DFT results

Q: What does r²SCAN-D4//ωB97X-D3(BJ) give for the reaction SnH3I(g) + e⁻ → SnH2I⁺(g) + H⁻(g) + e⁻ (remark: not checked against measurements)?
A: The thermochemical threshold energy at 0 K is 9.92 eV.

Q: What does r²SCAN-D4//ωB97X-D3(BJ) give for the MoHF⁺ + F + 2e⁻ channel in electron ionization of gaseous MoHF2 (remark: not checked against measurements)?
A: The thermochemical threshold energy at 0 K is 14.07 eV.

Q: What does ωB97M-V//ωB97X-D3(BJ) give for the gas-phase dissociative electron attachment e⁻ + SiH2(OMe)2 → SiH(OMe)2 + H⁻ (remark: not checked against measurements)?
A: The thermochemical threshold energy at 0 K is 3.29 eV.

Task: estimate the PBE0-D3(BJ)//ωB97X-D3(BJ) result for the MoO2Br⁺ + Br + 2e⁻ channel in electron ionization of gaseous MoO2Br2 (remark: not checked against measurements).
Answer: thermochemical threshold energy at 0 K 12.81 eV

Task: estimate the B2GP-PLYP-D3(BJ)//ωB97X-D3(BJ) result for the gas-phase dissociative ionization e⁻ + GeMe3(OPh) → GeMe2(OPh) + CH3⁺ + 2 e⁻ (remark: not checked against measurements).
Answer: thermochemical threshold energy at 0 K 13.15 eV

Task: estimate the ωB97M-V//ωB97X-D3(BJ) result for the gas-phase dissociative electron attachment e⁻ + NEt → CH3CHN + H⁻ (parent molecule: ethylnitrene) (remark: not checked against measurements).
Answer: thermochemical threshold energy at 0 K 0.51 eV

Q: What does ωB97M-V//ωB97X-D3(BJ) give for the dissociative attachment of a free electron to SiHClI (gas phase, products SiHCl⁻ and I) (remark: not checked against measurements)?
A: The thermochemical threshold energy at 0 K is 0.66 eV.

Q: What does r²SCAN-D4//ωB97X-D3(BJ) give for the dissociative attachment of a free electron to BHCl2 (gas phase, products BHCl⁻ and Cl) (remark: not checked against measurements)?
A: The thermochemical threshold energy at 0 K is 4.67 eV.

Task: estimate the B2GP-PLYP-D3(BJ)//ωB97X-D3(BJ) result for the gas-phase dissociative ionization e⁻ + Si(GeH3)(OMe)3 → Si(OMe)3⁺ + GeH3 + 2 e⁻ (remark: not checked against measurements).
Answer: thermochemical threshold energy at 0 K 9.31 eV

Task: estimate the PBE0-D3(BJ)//ωB97X-D3(BJ) result for the gas-phase dissociative ionization e⁻ + Mg(tBu)Cl → Mg(tBu)⁺ + Cl + 2 e⁻ (remark: not checked against measurements).
Answer: thermochemical threshold energy at 0 K 10.92 eV

Task: estimate the r²SCAN-D4//ωB97X-D3(BJ) result for dissociative electron attachment to gas-phase GeF2(NH2) producing GeF2⁻ and NH2 (remark: not checked against measurements).
Answer: thermochemical threshold energy at 0 K 0.58 eV

Q: What does CCSD(T)//ωB97X-D3(BJ) give for the gas-phase ion-pair formation e⁻ + GaMe2(vinyl) → GaMe(vinyl)⁺ + CH3⁻ + e⁻ (remark: not checked against measurements)?
A: The thermochemical threshold energy at 0 K is 9.27 eV.

Task: estimate the B2GP-PLYP-D3(BJ)//ωB97X-D3(BJ) result for the gas-phase ion-pair formation e⁻ + Hf(NH2)(NMe2)2 → Hf(NMe2)2⁺ + NH2⁻ + e⁻ (remark: not checked against measurements).
Answer: thermochemical threshold energy at 0 K 9.33 eV

Task: estimate the CCSD(T)//ωB97X-D3(BJ) result for the gas-phase dissociative ionization e⁻ + GeEt2 → GeEt⁺ + C2H5 + 2 e⁻ (remark: not checked against measurements).
Answer: thermochemical threshold energy at 0 K 9.46 eV

Task: estimate the ωB97M-V//ωB97X-D3(BJ) result for the gas-phase ion-pair formation e⁻ + Ir(hfac)(CO)2 → Ir(hfac)(CO)⁻ + CO⁺ + e⁻ (hfac: hexafluoroacetylacetonato) (remark: not checked against measurements).
Answer: thermochemical threshold energy at 0 K 14.61 eV

Task: estimate the PBE0-D3(BJ)//ωB97X-D3(BJ) result for the gas-phase dissociative electron attachment e⁻ + AlH3(NEtMe2) → AlH3⁻ + NEtMe2 (remark: not checked against measurements).
Answer: thermochemical threshold energy at 0 K 0.86 eV